DFT results

| compound | space group | case | functional | remark | result |
|---|---|---|---|---|---|
| Cs2CaCdI6 | P-3m1 | (10-10) face, 7.1 Å film | DFT-HSE06 | - | ionization potential 6.13 eV |
| Mg5Y | R32 | (10-10) surface, 9.6 Å film | DFT-HSE06 | - | work function 3.26 eV |
| LaCuGa | P-62m | - | DFT-PBEsol | - | density of states within about 0.2 eV of the Fermi level 0.534 states/eV per atom; shear modulus (Hill average) 33.58 GPa; Young's modulus (Hill average) 87.81 GPa; elastic constant C11 102.1 GPa; elastic constant C12 47.38 GPa; elastic constant C13 67.94 GPa |
| HfCoSi | Pnma | - | DFT-r2SCAN | - | lattice constant a 6.364 Å; lattice constant b 3.811 Å; lattice constant c 7.033 Å |
| Ta3WRu2 | P4/mmm | (101) surface, 12.0 Å film | HISS | - | calculated band gap 0.00 eV |
| MgLa2MnC | P4/mmm | Ge-on-C substitution, 1 in 6 | BEEF-vdW | doubtful: it includes the strain energy of another functional's geometry | substitution energy 0.55 eV |
| hcp Ru | P63/mmc | substitutional Ta, 1 in 36 | DFT-HSE06 | - | substitution energy -0.98 eV |
| Hf15NbRh4Zn4 | I4mm | - | DFT-r2SCAN | - | lattice constant a 6.501 Å; lattice constant c 21.48 Å |
| Ba3CaS4 | Cmmm | - | PET-OMat-S (machine-learned potential) | - | bulk modulus 44 GPa |
| CaRuO4 | I41/amd | Mg substituting for Ca, 1 in 6 | MACE-MPA-0 (machine-learned potential) | - | substitution energy 2.11 eV |
| B2 RuAl | Pm-3m | Bi substituting for Ru, 1 in 16 | r2SCAN+rVV10 | - | substitution energy 2.57 eV |
| BaSrPbV2O8 | R3m | - | DFT-PBEsol | doubtful: the cell and its end members may not have kept one structure | energy of mixing from Ba2SrV2O8 and SrPb2V2O8 in the R-3m structure 0.777 meV/atom |